Relaxed structures from a DFT study of C on O's site next to Sr on Zr's site in ZrO2 (P21/c); on the O site with 3 Zr at a mean 2.09 Å

They can include metastable forms, forms that only their symmetry keeps from distorting, and reference structures, such as a clean host or a free molecule. Many lattices were held, and may come from another functional. Learned potentials proposed many of the starting structures, and made any amorphous part.

A supercell with the defect (1 C, 95 O, 1 Sr and 47 Zr atoms, charge -1, net moment 1 μB), relaxed in HSE06:
144
Lattice="-4.2917 -10.4497 -5.2508 4.2917 -10.4497 5.2508 -11.1685 5.2249 5.2802" pbc="T T T"
Zr -3.378 -10.233 -3.704
O -4.939 -9.077 -2.734
O -4.515 -6.568 -2.507
O -4.403 -11.706 -2.405
O -2.514 -14.73 -1.854
O -7.818 -9.511 -1.779
O -2.581 -9.522 -1.83
O -2.66 -4.44 -1.836
Zr -6.073 -10.652 -1.555
Zr -6.118 -5.475 -1.522
Zr -3.819 -13.281 -1.116
Zr -9.007 -8.052 -1.081
Zr -3.821 -8.06 -1.099
O -2.099 -17.359 -0.78
O -7.257 -12.157 -0.802
O -2.088 -12.16 -0.786
O -12.369 -6.973 -0.801
O -2.091 -6.965 -0.784
O -7.299 -6.928 -0.754
O -0.212 -19.531 -0.085
O -5.405 -14.388 -0.096
O -0.202 -14.388 -0.12
O -10.544 -9.189 -0.093
O -5.394 -9.174 -0.119
O -0.22 -9.201 -0.096
O -10.555 -3.955 -0.107
O -5.614 -4.015 -0.134
O -4.934 -6.52 0.118
O -4.94 -11.723 0.152
O -10.086 -6.484 0.158
O -3.309 -3.56 0.634
O -3.058 -13.969 0.777
O -8.218 -8.729 0.819
O -3.06 -8.743 0.799
O -13.325 -3.507 0.812
O -8.246 -3.5 0.815
Sr -1.347 -2.46 1.041
Zr -1.346 -18.043 1.111
Zr -6.489 -12.828 1.104
Zr -1.37 -12.832 1.088
Zr -11.649 -7.618 1.132
Zr -6.504 -7.63 1.111
Zr -1.35 -7.618 1.112
Zr -11.623 -2.406 1.131
Zr -6.492 -2.419 1.098
Zr 0.928 -15.476 1.523
Zr -4.276 -15.44 1.526
Zr -9.399 -10.219 1.544
Zr -4.265 -10.235 1.519
Zr -4.282 -5.017 1.502
Zr 0.94 -5.025 1.526
Zr -4.256 0.233 1.547
Zr 0.85 -10.218 1.573
Zr -9.4 -5.007 1.555
O -2.568 -16.56 1.836
O -2.587 -11.359 1.836
O -2.528 -6.108 1.822
O -2.564 -0.688 1.846
O -7.696 -11.338 1.855
O -7.719 -6.161 1.895
O -12.814 -6.107 1.862
O -7.689 -0.916 1.858
O -0.691 -14.355 2.479
O -5.845 -14.32 2.516
O -10.945 -9.104 2.529
O -5.825 -9.114 2.513
O -0.662 -9.143 2.503
O -10.955 -3.891 2.544
O -5.824 -3.892 2.518
O -5.854 1.355 2.524
O -0.542 -4.023 2.625
O -0.309 -11.795 2.727
O -5.368 -17.011 2.758
O -10.485 -11.787 2.769
O -5.371 -11.788 2.768
O -10.502 -6.57 2.8
O -5.386 -6.587 2.755
O -0.201 -6.626 2.753
O -10.494 -1.369 2.78
O -5.362 -1.346 2.753
O -8.65 -14.788 3.43
O -3.529 -14.775 3.41
O -3.498 -9.553 3.423
O -8.607 -9.505 3.436
O 1.715 -9.521 3.415
O -8.615 -4.313 3.422
O -3.461 -4.308 3.384
O -8.617 0.892 3.427
C 2.231 -12.198 3.572
Zr -6.932 -15.897 3.744
Zr -6.917 -10.656 3.734
Zr -1.806 -10.679 3.746
Zr -6.925 -5.443 3.747
Zr -1.743 -5.433 3.716
Zr -12.066 -0.264 3.75
Zr -6.923 -0.225 3.74
Zr -12.057 -10.659 3.757
Zr -12.074 -5.448 3.763
Zr 0.351 -13.372 4.057
Zr -4.661 -8.047 4.149
Zr -4.657 -2.834 4.136
Zr -4.699 -13.286 4.162
Zr -9.783 -13.244 4.188
Zr 0.501 -8.064 4.165
Zr -9.829 -8.048 4.205
Zr -9.83 -2.861 4.195
Zr -9.83 2.399 4.159
O -8.101 -12.153 4.476
O -3.006 -12.158 4.476
O -2.971 -6.945 4.454
O -8.132 -1.723 4.5
O -8.184 -6.823 4.646
O -6.253 -9.153 5.145
O -1.1 -9.172 5.122
O -6.221 -3.961 5.125
O -11.244 1.119 5.073
O -10.761 4.09 5.272
O -10.921 -11.7 5.399
O -5.791 -11.702 5.392
O -0.659 -11.733 5.355
O -10.933 -6.493 5.434
O -5.776 -6.502 5.357
O -0.648 -6.477 5.373
O -10.922 -1.354 5.43
O -5.789 -1.271 5.385
O -3.903 -3.497 6.034
O -9.02 -8.782 6.061
O -3.915 -8.735 6.051
O 1.209 -8.665 6.065
O -8.997 -3.647 6.06
O -9.055 1.734 6.068
Zr -2.195 -7.618 6.35
Zr -7.296 -7.686 6.367
Zr -7.337 -2.392 6.357
Zr -5.071 -5.007 6.75
Zr -5.078 -10.244 6.799
O -8.53 -11.372 7.09
O -3.38 -6.107 7.073
O -8.538 -0.938 7.12
O -8.781 -6.457 7.518
O -6.639 -3.866 7.732
O -6.65 -9.132 7.751
O -6.186 -6.557 7.91
Zr -7.574 -5.313 9.034
